Si(110) contacted by BaSi | r2SCAN | interface energy: 0.774 J/m²
orthorhombic Rh₂B [Pnma, No. 62] | r2SCAN | volume: 11.5 Å³ per atom
hexagonal WC(112̄0)/orthorhombic MgTi₂O₅(001) interface, fit 2 | r²SCAN+rVV10 with HSE06 band edges (remark: this method failed a lab check: a barrier's change between two metals on one substrate) | electron barrier: 0.879 eV | hole barrier: 3.57 eV
fcc Al(111)/trigonal SnS₂(0001) interface | r²SCAN+rVV10 with HSE06 band edges (remark: this method failed a lab check: a barrier's change between two metals on one substrate) | electron barrier: 1.16 eV | hole barrier: 1.12 eV
bilayer with MoTe₂ on top of GaTe | r²SCAN+rVV10 | binding energy: 14.0 meV/Å² | spacing: 3.90 Å | interface dipole: 0.0124 eV
hexagonal MoTe₂(0001) deposited on 4H SiC(0001)A | r²SCAN+rVV10 | shortest distance across: 2.86 Å
rhombohedral LiCoO₂(101̄4)/cubic GaAs(100) | r²SCAN+rVV10 with HSE06 band edges | valence offset (film less substrate): -2.24 eV | conduction offset (film less substrate): 0.711 eV
hexagonal Cr₂AlC(101̄0) deposited on rhombohedral BaTiO₃(112̄0) | r²SCAN+rVV10 | shortest distance across: 1.82 Å | interface dipole: 0.779 eV
hexagonal Sm(0001) deposited on L12 CuAu₃(111) | r²SCAN+rVV10 | work of separation: 3.19 J/m² | shortest distance across: 2.86 Å | contact potential: -1.85 eV
In₀.₂₅Al₀.₇₅As₀.₈₁₂₅P₀.₁₈₇₅/In₀.₃₁₂₅Al₀.₃₇₅Ga₀.₃₁₂₅As₀.₀₆₂₅P₀.₉₃₇₅ heterojunction on a (001) GaAs substrate | HSE06+SOC | electron barrier from the first layer into the second: 0.0237 eV | hole barrier from the first layer into the second: 0.201 eV | calculated first layer's gap: 1.85 eV | calculated second layer's gap: 2.08 eV
Pm-3m TmIn3(100) on R-3c Ni3C(10-14) | r²SCAN+rVV10 | work of separation: 3.44 J/m² | shortest distance across: 2.44 Å | contact potential: -0.755 eV
orthorhombic antiperovskite Ba₃GeO(010)/c-BN(110) | r²SCAN+rVV10 with HSE06 band edges | valence offset (film less substrate): 3.73 eV | conduction offset (film less substrate): -1.48 eV
cubic Ir(100)/orthorhombic MgGeN₂(010) interface | r²SCAN+rVV10 with HSE06 band edges (remark: this method failed a lab check: a barrier's change between two metals on one substrate) | electron barrier: 1.86 eV | hole barrier: 2.30 eV
rhombohedral InF₃(0001)/InSe(0001) [P6₃/mmc] | r²SCAN+rVV10 with HSE06 band edges | valence offset (film less substrate): -4.49 eV | conduction offset (film less substrate): 0.821 eV
Pnma BaSi2O5(100) on I-42d SiO2(110) | r²SCAN+rVV10 with HSE06 band edges | valence offset (film less substrate): 0.548 eV | conduction offset (film less substrate): -0.599 eV
rhombohedral MoS₂(0001) deposited on monoclinic Y₂Si₂O₇(110) | r²SCAN+rVV10 | work of separation: 0.343 J/m² | shortest distance across: 2.87 Å | interface dipole: -0.0799 eV
P-3m1 SnSe2(0001) on Fd-3m Ge(111) | r²SCAN+rVV10 with HSE06 band edges | valence offset (film less substrate): -0.628 eV | conduction offset (film less substrate): -0.0299 eV
Pnma TaVO5(100) on Cmc21 Si2N2O(100) | r²SCAN+rVV10 with HSE06 band edges | valence offset (film less substrate): -0.188 eV | conduction offset (film less substrate): -3.34 eV
orthorhombic AuSn₄(110) deposited on cubic PbTe(100), fit 2 | r²SCAN+rVV10 | shortest distance across: 3.01 Å | interface dipole: 0.101 eV
Pm-3m Sr3BiN(110) on P21/m ZrS3(001) | r²SCAN+rVV10 with HSE06 band edges | valence offset (film less substrate): 1.83 eV | conduction offset (film less substrate): 0.586 eV
single-layer ZrSe₃/Rh(111) interface | r²SCAN+rVV10 with HSE06 band edges (remark: the sheet didn't stay whole; this method failed a lab check: a barrier's change between two contacts, against spectra) | electron barrier: 0.220 eV | hole barrier: 1.00 eV
chalcopyrite MgGeP₂ | r2SCAN | shear modulus: 35 GPa | Young's modulus: 90 GPa
CdₓZn₁₋ₓO (x = 0.25)/CdₓZn₁₋ₓO (x = 0.0625) heterojunction on a (0001) ZnO substrate | HSE06+SOC | electron barrier from the first layer into the second: 0.394 eV | calculated first layer's gap: 1.86 eV | calculated second layer's gap: 2.29 eV
fcc Pd(100) deposited on fcc Pt(100), fit 3 | r²SCAN+rVV10 | work of separation: 4.67 J/m² | shortest distance across: 2.75 Å | contact potential: -0.684 eV